{"formula": "ordered Sn0.5Si0.5O2", "sg": "#44", "xc": "PBEsol", "formation energy per atom [eV/atom]": -2.1}
{"formula": "K6V6NiO14", "sg": "#148", "xc": "PBE+U", "formation energy per atom [eV/atom]": -2.2}
{"formula": "PbGe7", "sg": "#25", "xc": "PBEsol", "formation energy per atom [eV/atom]": 0.1}
{"formula": "Gd2Ru7Tl2In14", "sg": "#65", "xc": "PBE+U", "formation energy per atom [eV/atom]": 0.0}
{"formula": "HfPdTe4", "sg": "#10", "xc": "rVV10", "formation energy per atom [eV/atom]": -0.4}
{"formula": "PdAg4Cd2In", "sg": "#166", "xc": "BLYP", "formation energy per atom [eV/atom]": -0.1}
{"formula": "CdZn2O3", "sg": "#119", "xc": "LAK", "remark": "doubtful: it includes the strain energy of another functional's geometry", "formation energy per atom [eV/atom]": -1.6}
{"formula": "Sn2GePb5", "sg": "#156", "xc": "PBEsol", "formation energy per atom [eV/atom]": 0.3}
{"formula": "ScGaO3", "sg": "#8", "xc": "r2SCAN", "remark": "doubtful: it includes the strain energy of another functional's geometry", "formation energy per atom [eV/atom]": -2.9}
{"formula": "Rb2AgI3", "sg": "#164", "xc": "LDA", "remark": "doubtful: it includes the strain energy of another functional's geometry", "formation energy per atom [eV/atom]": -1.2}
{"formula": "MgZn2Te3", "sg": "P3m1", "xc": "PBEsol", "formation energy per atom [eV/atom]": -0.5}
{"formula": "Cd7S2Se5", "sg": "#160", "xc": "MACE-MPA-0 (machine-learned potential)", "formation energy per atom [eV/atom]": -0.6}
{"formula": "Y2CoAl8", "sg": "#123", "xc": "SevenNet-0 (machine-learned potential)", "formation energy per atom [eV/atom]": -0.5}
{"formula": "Ag6InSn", "sg": "#123", "xc": "MACE-MPA-0 (machine-learned potential)", "formation energy per atom [eV/atom]": 0.0}
{"formula": "KZn4SbO3", "sg": "#187", "xc": "MACE-MPA-0 (machine-learned potential)", "formation energy per atom [eV/atom]": -1.0}
{"formula": "ZnPb4Se5", "sg": "#119", "xc": "PBEsol", "formation energy per atom [eV/atom]": -0.3}
{"formula": "SnZnS2", "sg": "#8", "xc": "PBE+D3(BJ)", "formation energy per atom [eV/atom]": -0.5}
{"formula": "GaAlO3", "sg": "#146", "xc": "SevenNet-l3i5 (machine-learned potential)", "formation energy per atom [eV/atom]": -2.4}
{"formula": "CdBi2SnS6", "case": "two-dimensional (2D) nanosheet", "xc": "PBEsol", "formation energy per atom [eV/atom]": -0.3}
{"formula": "AlB7N8", "sg": "Imm2", "xc": "LDA", "remark": "doubtful: it includes the strain energy of another functional's geometry", "formation energy per atom [eV/atom]": -1.3}
{"formula": "Hg3SeTe2", "sg": "#164", "xc": "PET-OMat-S (machine-learned potential)", "formation energy per atom [eV/atom]": 0.0}
{"formula": "TiGe3O8", "sg": "#71", "xc": "vdW-DF-cx", "remark": "doubtful: it includes the strain energy of another functional's geometry", "formation energy per atom [eV/atom]": -2.1}
{"formula": "RbP3C5", "sg": "#38", "xc": "PBEsol", "formation energy per atom [eV/atom]": 0.7}
{"formula": "perovskite gadolinium manganite", "xc": "PBE+U", "formation energy per atom [eV/atom]": -3.0}
{"formula": "Mg6ZnO7", "sg": "R-3m", "xc": "PW91", "formation energy per atom [eV/atom]": -2.7}
{"formula": "antiperovskite CdCNi3", "sg": "Pm-3m", "xc": "PBEsol", "remark": "doubtful: it includes the strain energy of another functional's geometry", "formation energy per atom [eV/atom]": 0.0}
{"formula": "TiSn2S6", "sg": "#164", "xc": "PBE+D3(BJ)", "formation energy per atom [eV/atom]": -0.8}
{"formula": "GeBi2SeTe3", "sg": "R3m", "xc": "PET-MAD-S 1.6 (machine-learned potential)", "remark": "doubtful: it includes the strain energy of another functional's geometry", "formation energy per atom [eV/atom]": 0.0}
{"formula": "ZnSn7O8", "sg": "#107", "xc": "MACE-MPA-0+D3(BJ) (machine-learned potential)", "formation energy per atom [eV/atom]": -1.5}
{"formula": "Hf2MnCo", "sg": "#107", "xc": "PBE", "remark": "doubtful: it includes the strain energy of another functional's geometry", "formation energy per atom [eV/atom]": -0.3}
{"formula": "Sm6Co2Ga", "sg": "#71", "xc": "PBE", "formation energy per atom [eV/atom]": -0.2}
{"formula": "CsAuCuI3", "sg": "#40", "xc": "WC", "formation energy per atom [eV/atom]": -0.8}